We ran DFT (PBEsol) on InBN2 [R-3m, no. 166] and found that its average electron effective mass is 1.09 m_0. We ran SevenNet-l3i5 (machine-learned potential) on HfCoSi [F-43m, no. 216] and found that its cell volume per atom is 16.2 Å^3/atom. We ran PBE+D3(BJ) on Cd3Bi2S2Cl8 [C2/m, no. 12] and found that its harmonic average of the effective mass of holes over crystal directions is 1.733 m_0. When Ge9Si [I-4m2] (+2.4% shear strain between [001] and [100]) is calculated with PET-MAD-S 1.6 (machine-learned potential) (remark: without LO-TO splitting), the highest-frequency Γ mode without LO–TO splitting is 386 cm^-1. When LaYAl2O6 [Imm2, no. 44] (+1.5% biaxial strain in the (001) plane) is calculated with GW (G0W0 from PBE), the computed direct band gap is 6.189 eV. Measurements on Si0.5Ge0.5 (alloy, amorphous) find an optical gap of 1.43 eV (film, hydrogenated a-Si,Ge:H, about 50 at.% Ge, magnetron sputtered, Tauc plot). We ran HSEsol on wurtzite SiGe and found that its computed Eg is 0.95 eV. Experimentally, AuZn (Pm-3m) has a formation enthalpy of -46.1 kJ/mol, or -0.239 eV/atom (298 K). When B2 AuZn [Pm-3m] is calculated with PET-MAD-S 1.6 (machine-learned potential), the heat of formation is -0.22 eV atom⁻¹. We ran DFT-LDA on AsF5 [I4/m, no. 87] (+1.6% biaxial strain in the (001) plane, other dimensions held) and found that its energy relative to the unstrained structure is 0.544 meV atom⁻¹ and its avg. in-plane stress (+ = tension) is 0.428 GPa. When LaOCl [P4/nmm, no. 129] is calculated with DFT-LDA, the lowest zone-center optical phonon frequency (negative if imaginary) is 124.7 cm^-1, the mean high-frequency relative permittivity is 4.556, the mean long-wavelength refractive index is 2.135 and the birefringence (ne − no) is -0.043. We ran DFT (PBE) on Ni3PtSi4 [Pm, no. 6] (+4.5% shear strain between [100] and [010]) and found that its computed Eg is 0.00 eV. We ran PET-OMat-S (machine-learned potential) on Cd2ZnS2Se [I-4m2, no. 119] (+1% biaxial strain in the (001) plane, other dimensions held) and found that its lowest zone-center optical phonon frequency (negative if imaginary) is 46.29 cm^-1. In experiments on CdSe (P63mc), the bulk modulus is 53 GPa. When wurtzite CdSe is calculated with revPBE+D3(BJ), the compression modulus is 52 GPa. When Sr2RuSnO6 [I4/m] (at 2.5 GPa) is calculated with DFT (PBEsol), the ΔV/V is -1.476 %. We ran revTPSS on Na2PbSnO4 [P-6m2, no. 187] (at 10 GPa) and found that its cell volume per atom is 14.4 Å^3/atom. We ran DFT (PBE) on Ni4Cd3Si3 [Pm, no. 6] (remark: doubtful: it includes the strain energy of another functional's geometry) and found that its heat of formation is -0.19 eV atom⁻¹. We ran DFT (PBEsol) on YIn2AlN4 [I4/mmm, no. 139] (remark: doubtful: the gap is so narrow that the bands may be inverted) and found that its average electron effective mass is 0.10 m_0. We ran HSE06 hybrid DFT on GeSi2 [P-3m1, no. 164] and found that its computed Eg is 0.99 eV. When CoNiGeSi [Pmmm, no. 47] (at 12 GPa) is calculated with DFT (PBE), the D(E) averaged from about 0.2 eV below to about 0.2 eV above EF is 0.543 states/eV per atom and the average Fermi velocity is 4.755 10⁵ m/s. When antiperovskite Sr3SnO (-3% uniaxial strain along [110], other dimensions held) is calculated with PET-MAD-S 1.6 (machine-learned potential) (remark: without LO-TO splitting), the highest-frequency Γ mode without LO–TO splitting is 281 cm^-1. We ran r2SCAN meta-GGA on double perovskite MgBa2TeO6 (remark: doubtful) and found that its harmonic average of the effective mass of holes over crystal directions is 1.288 m_0. When In2Ga3AsN4 [P1, no. 1] (+2.4% uniaxial strain along [001]) is calculated with DFT (PBE), the computed Eg is 0.25 eV. When Ta3NbC4 [C2/m, no. 12] (+1% uniaxial strain along [001]) is calculated with PET-OMat-S (machine-learned potential), the cell volume per atom is 11.3 Å^3/atom. We ran r²SCAN+rVV10 on PbSc2B2O7 [R32, no. 155] and found that its heat of formation is -2.83 eV atom⁻¹. When InGa5Sb2As4 [Pm, no. 6] is calculated with DFT-LDA, the computed Eg is 0.00 eV. We ran PBE+U on MgV2O5 [Cmcm] and found that its heat of formation is -2.64 eV atom⁻¹. We ran DFT (PBE) on Mg2TiSiO6 [R3, no. 146] and found that its harmonic average of the effective mass of holes over crystal directions is 1.665 m_0, its Voigt–Reuss–Hill shear modulus is 96.50 GPa, its E_VRH is 244.6 GPa, its elastic constant C11 is 355.8 GPa and its elastic constant C12 is 143.0 GPa. We ran DFT (PBEsol) on NaGeNO [Pca21] (+3% shear strain between [001] and [010]) and found that its computed Eg is 2.97 eV. When CaPbZrHfO6 [I-4] is calculated with DFT (PBEsol), the cell volume per atom is 13.3 Å^3/atom. When InGa2N3 [P3m1, no. 156] is calculated with PET-MAD-S 1.6 (machine-learned potential), the elastic constant C44 is 67.41 GPa, the VRH Poisson's ratio is 0.290, the calculated Vickers hardness (empirical relation) is 12.33 GPa, the polycrystalline longitudinal sound velocity is 6.548 km s⁻¹, the polycrystalline transverse sound velocity is 3.563 km s⁻¹ and the elastic Debye temperature θD is 506.6 K. When Hf2ZrSe6 [P-3m1, no. 164] (-3% biaxial strain in the (0001) plane) is calculated with PBE+D3(BJ), the unit-cell parameter a is 3.613 Å, the cell length c is 18.39 Å, the mass density is 7.365 g/cc, the ⟨dNN⟩ is 2.654 Å, the minimum first-shell distance around Se is 2.649 Å and the longest Se bond length in the first coordination shell is 2.662 Å. We ran r²SCAN0 on Cs2Tl2Br3Cl3 [Fmm2, no. 42] and found that its computed direct band gap is 2.855 eV. We ran DFT-LDA on Ge3Si3N8 [Cc, no. 9] (at 20 GPa) and found that its computed direct band gap is 4.259 eV.